Simulation summary

5-layer stack of WSe2 in AbA BcB CaC BcB CaC stacking, stacking listed bottom to top, anions in uppercase / rev-vdW-DF2 (remark: not checked against measurements) / cell parameter a (kept at the isolated-layer value): 3.299 Å / binding energy per pair of adjacent layers: 22.47 meV Å⁻² / out-of-plane potential difference (top minus bottom, in vacuum): -106.7 mV / out-of-plane 2D polarisation (positive upwards): -0.945 pC/m